{"formula": "HgZn3S3Se", "sg": "R3m", "xc": "DFT-PBEsol", "hole conductivity effective mass (directional harmonic mean) [m₀]": 0.284, "VRH shear modulus G [GPa]": 26.47, "Young's modulus E in the Hill approximation [GPa]": 70.43, "C11 [GPa]": 107.2, "C12 [GPa]": 48.64}
{"formula": "Ba2S3Se2Si", "sg": "Cm", "xc": "MVS", "hole conductivity effective mass (directional harmonic mean) [m₀]": 1.064}
{"formula": "AlCsH2", "sg": "Cmcm", "xc": "DFT-PBEsol", "hole conductivity effective mass (directional harmonic mean) [m₀]": 0.288, "VRH shear modulus G [GPa]": 7.42, "Young's modulus E in the Hill approximation [GPa]": 19.48, "isotropic Poisson ratio (VRH)": 0.313, "polycrystalline longitudinal sound velocity [km/s]": 3.045}
{"formula": "IScTe", "sg": "Pmmn", "xc": "DFT (LDA)", "hole conductivity effective mass (directional harmonic mean) [m₀]": 0.303}
{"formula": "O5PbSr3", "sg": "P-43m", "xc": "DFT-r2SCAN", "hole conductivity effective mass (directional harmonic mean) [m₀]": 1.568}
{"formula": "Sn4PtS3Se7", "sg": "Cm", "xc": "rev-vdW-DF2", "remark": "doubtful: differences from other cells or methods may come from unequal k-meshes, smearings or other settings", "hole conductivity effective mass (directional harmonic mean) [m₀]": 0.583}
{"formula": "BiO6ScSr2", "sg": "R-3", "xc": "DFT-PBEsol", "remark": "doubtful", "hole conductivity effective mass (directional harmonic mean) [m₀]": 2.666}
{"formula": "CdGa2SnO6", "sg": "C2/c", "xc": "DFT (LDA)", "remark": "doubtful", "hole conductivity effective mass (directional harmonic mean) [m₀]": 2.758}
{"formula": "MgS2Se2Zn3", "sg": "Pm", "xc": "DFT-PBEsol", "hole conductivity effective mass (directional harmonic mean) [m₀]": 0.408, "VRH shear modulus G [GPa]": 25.04, "Young's modulus E in the Hill approximation [GPa]": 66.61, "isotropic Poisson ratio (VRH)": 0.330, "polycrystalline longitudinal sound velocity [km/s]": 4.816, "transverse wave speed cT in a polycrystalline solid [km/s]": 2.426}
{"formula": "Mg2P4SiSn", "sg": "I-4", "xc": "TASK", "hole conductivity effective mass (directional harmonic mean) [m₀]": 0.501}
{"formula": "Cu4ZrSnS6", "sg": "Cm", "xc": "DFT-r2SCAN", "remark": "doubtful: the gap is so narrow that the bands may be inverted", "hole conductivity effective mass (directional harmonic mean) [m₀]": 0.577}
{"formula": "ClSbTe", "sg": "P3m1", "case": "free-standing 2D crystal, 1L", "xc": "PBEsol+D3(BJ)", "hole conductivity effective mass (directional harmonic mean) [m₀]": 1.077}
{"formula": "N2OTaY", "sg": "Pmc21", "xc": "DFT-PBEsol", "hole conductivity effective mass (directional harmonic mean) [m₀]": 0.892, "VRH shear modulus G [GPa]": 69.19, "Young's modulus E in the Hill approximation [GPa]": 184.1, "isotropic Poisson ratio (VRH)": 0.330, "polycrystalline longitudinal sound velocity [km/s]": 5.793}
{"formula": "La2O6PtZn", "sg": "P21/c", "xc": "vdW-DF", "hole conductivity effective mass (directional harmonic mean) [m₀]": 1.936}
{"formula": "Ga2Mg2S2Se3", "sg": "P-3m1", "case": "free-standing 2D crystal, 2 monolayers", "xc": "r²SCAN+D3(BJ)", "hole conductivity effective mass (directional harmonic mean) [m₀]": 0.401}
{"formula": "AlGa3S2SeTe", "sg": "Cm", "xc": "DFT (LDA)", "hole conductivity effective mass (directional harmonic mean) [m₀]": 0.307}